Calculated properties

With r2SCAN with HSE06's shift, we obtain for SiO2–Ta2O5–TiO2–ZrO2 glass (43.4 mol% SiO2, 20.5 mol% Ta2O5, 24.1 mol% TiO2, 12 mol% ZrO2) (remark: a learned potential made the glass) a calculated Tauc optical gap of 4.43 eV and a refractive index (633 nm) of 1.912.

With r2SCAN with HSE06's shift, we obtain for amorphous Si oxynitride with 51% N (remark: a learned potential made the glass) a calculated Tauc optical gap of 4.71 eV and a refractive index (633 nm) of 1.785.

With r2SCAN+rVV10, we obtain for Si59B41 glass (2.428 g/cm3) (remark: a learned potential made the glass) a Young's modulus of elasticity of 148 GPa, an average number of nearest neighbors per atom of 4.71, an average nearest-neighbor bond length of 2.093 Å, an E_form of 0.298 eV atom⁻¹ and a hydrostatic stress (compression positive) of -1.1 GPa.

With r2SCAN with HSE06's shift, we obtain for In7Sb55Te30Se8 glass (at.%) (remark: a learned potential made the glass; this method failed a lab check: Tauc gap, between like materials) a calculated Tauc optical gap of 0.306 eV.

Calculations on amorphous Zn47In28Sn25 oxide with r2SCAN+rVV10 (remark: a learned potential made the glass) yield a density of 6.376 g cm⁻³, a Young's modulus of elasticity of 113 GPa, an average cation coordination number of 5.09, an average nearest-neighbor bond length of 2.068 Å and an E_form of -1.69 eV atom⁻¹.

Calculations on La2O3–WO3–TeO2 glass (42.9 mol% La2O3, 47.1 mol% WO3, 10 mol% TeO2) with r2SCAN+rVV10 (remark: a learned potential made the glass) yield a density of 6.224 g cm⁻³, a Young's modulus of elasticity of 55.5 GPa, an average cation coordination number of 6.31, an average nearest-neighbor bond length of 2.310 Å and an E_form of -3.04 eV atom⁻¹.

Calculations on HfO2–TiO2–ZrO2–Y2O3 glass (33.5 mol% HfO2, 29.2 mol% TiO2, 29.2 mol% ZrO2, 8.1 mol% Y2O3) with r2SCAN (remark: a learned potential made the glass) yield a static dielectric constant of 25.9.

Calculations on amorphous Al50Si39La11 oxide with r2SCAN (remark: a learned potential made the glass) yield an E_form of -3.105 eV atom⁻¹.

With r2SCAN, we obtain for La0.72Hf0.23Zr0.05O1.13N0.34 glass (remark: a learned potential made the glass) a static dielectric constant of 24.9.

With a learned potential, we obtain for Al2O3–MgO–La2O3–SiO2 glass (36.2 mol% Al2O3, 47.8 mol% MgO, 8.7 mol% La2O3, 7.2 mol% SiO2) a density of 3.461 g cm⁻³, an atomic density of 80.16 atoms/nm³ and an average cation coordination number of 4.753.

Calculations on amorphous As31Ge26Ga12Se31 with r2SCAN+rVV10 (remark: a learned potential made the glass) yield a density of 4.816 g cm⁻³, a Young's modulus of elasticity of 36.4 GPa, an average number of nearest neighbors per atom of 3.18, an average nearest-neighbor bond length of 2.462 Å and an E_form of -0.140 eV atom⁻¹.

Calculations on ZrO2-TiO2-HfO2 glass (molar ratio 42:30:28) with r2SCAN+rVV10 (remark: a learned potential made the glass) yield a density of 6.145 g cm⁻³, a Young's modulus of elasticity of 132 GPa, an average cation coordination number of 6.25, an average nearest-neighbor bond length of 2.073 Å and an E_form of -3.56 eV atom⁻¹.

Calculations on Fe52Co24P24 glass (at.%) with r2SCAN (remark: a learned potential made the glass) yield a density of 7.317 g cm⁻³, an average number of nearest neighbors per atom of 12.0, an average nearest-neighbor bond length of 2.533 Å and an E_form of -0.163 eV atom⁻¹.

Calculations on Ge12Si7Sb22Se59 glass (at.%) with r2SCAN (remark: a learned potential made the glass) yield a static dielectric constant of 14.6.

With r2SCAN+rVV10, we obtain for HfO2–La2O3–Ta2O5 glass (63 mol% HfO2, 26 mol% La2O3, 11 mol% Ta2O5) (remark: a learned potential made the glass) a density of 8.026 g cm⁻³, a Young's modulus of elasticity of 111 GPa, an average cation coordination number of 6.64, an average nearest-neighbor bond length of 2.257 Å and an E_form of -3.67 eV atom⁻¹.

With r2SCAN+rVV10, we obtain for Ge45Te17Se38 glass (at.%) (remark: a learned potential made the glass) a density of 4.925 g cm⁻³, a Young's modulus of elasticity of 26.1 GPa, an average number of nearest neighbors per atom of 2.88, an average nearest-neighbor bond length of 2.534 Å and an E_form of -0.0879 eV atom⁻¹.